Formula & Space group & System & Theory & Remark & Substitution energy [eV] \\
\hline
hexagonal MnCoGe & P6$_{3}$/mmc & Au incorporated on the Co sublattice (Au$_{Co}$), 1/12 substitution & GAM & doubtful: it includes the strain energy of another functional's geometry & 1.60 \\
HgZn2Te3 & Cc & In substituting for Zn (site 2 of 2), 1 in 12 & TM & doubtful: it includes the strain energy of another functional's geometry & 1.08 \\
delta-Al3Ni2 & P-3m1 & Pt substituting for Al (6-fold site), 1 in 18 & r²SCAN+SOC & - & 1.38 \\
hexagonal YRh$_{3}$B$_{2}$ & P6/mmm & Cl incorporated on the B sublattice (Cl$_{B}$), 1/12 substitution & r²SCAN+SOC & - & 1.72 \\
Ag3PS4 & Pmn21 & Cr substituting for P, 1 in 4 & BEEF-vdW & doubtful: it includes the strain energy of another functional's geometry & -0.20 \\
Hf3AlN & Cmcm & Co substituting for Al, 1 in 6 & PBEsol & - & 0.61 \\
TaRu6Al5 & C2/m & Ni substituting for Ru (next to 7 Al, 6 Ru and 1 Ta), 1 in 18 & BEEF-vdW & doubtful: it includes the strain energy of another functional's geometry & -0.11 \\
orthorhombic RuAl$_{6}$ & Cmcm & Sb incorporated on the Al sublattice (Sb$_{Al}$) (site 3 of 3), 1/24 substitution & BEEF-vdW & - & 1.58 \\
tetragonal AgHg$_{2}$AlTe$_{4}$ & I$\bar{4}$2m & Au incorporated on the Hg sublattice (Au$_{Hg}$), 1/8 substitution & PBEsol & - & 0.63 \\
anti-CdI2-type Ti2O & P-3m1 & Re substituting for Ti, 1 in 18 & OFR2 & doubtful: it includes the strain energy of another functional's geometry & 2.63 \\
rhombohedral Gd$_{3}$YO$_{6}$ & R$\bar{3}$ & Lu incorporated on the Y sublattice (Lu$_{Y}$) (site 2 of 2), 1/4 substitution & r²SCAN & - & 0.02 \\
rhombohedral Nb$_{2}$Fe$_{3}$Co & R$\bar{3}$m & Ru incorporated on the Fe sublattice (Ru$_{Fe}$), 1/12 substitution & PET-OMat-S (machine-learned potential) & - & 0.08 \\
orthorhombic Pd$_{2}$Al & Pnma & Ga incorporated on the Pd sublattice (Ga$_{Pd}$) (site 2 of 2), 1/16 substitution & PBEsol & - & 0.44 \\
monoclinic InVO$_{4}$ & C2/m & S incorporated on the O sublattice (S$_{O}$) (site 1 of 5), 1/32 substitution & r²SCAN+rVV10 & - & 3.48 \\
hexagonal MgAu$_{6}$Ag & P$\bar{6}$m2 & Li incorporated on the Au sublattice (Li$_{Au}$) (site 2 of 2), 1/18 substitution & MACE-MPA-0 (machine-learned potential) & - & -0.93 \\
MgZrRuRh & P4mm & Sn substituting for Mg, 1 in 8 & r²SCAN+rVV10 & doubtful: it includes the strain energy of another functional's geometry & -1.06 \\